Simulation summary

Na2Co3Al2O9 (C2/m) was studied in r2SCAN+U (remark: the magnetic order is undecided), where its total magnetic moment per atom equals 0.06 μB per atom.

Within r2SCAN+rVV10, tetragonal Cs6I2PtSe (P4mm) is found to have a total magnetic moment per atom of 0.00 μB per atom.

orthorhombic Au2Gd (Imma) was studied in r2SCAN, where its total magnetic moment per atom equals 2.49 μB per atom.

La3Au3As4 (C2/m) was studied in r2SCAN+rVV10, where its total magnetic moment per atom equals 0.00 μB per atom.

Within r2SCAN+rVV10, cubic AgLi3Te2 (Pn-3m) is found to have a total magnetic moment per atom of 0.00 μB per atom.

tetragonal Ba2IO3Tb (P4/nmm) was studied in r2SCAN+rVV10 (remark: 4f moments left out), where its total magnetic moment per atom equals 0.00 μB per atom.

rhombohedral As2Cs4Zn (R-3m) was studied in r2SCAN+rVV10, where its total magnetic moment per atom equals 0.00 μB per atom.

orthorhombic Ca3In2Ni9Zn4 (Amm2) was studied in r2SCAN, where its total magnetic moment per atom equals 0.00 μB per atom.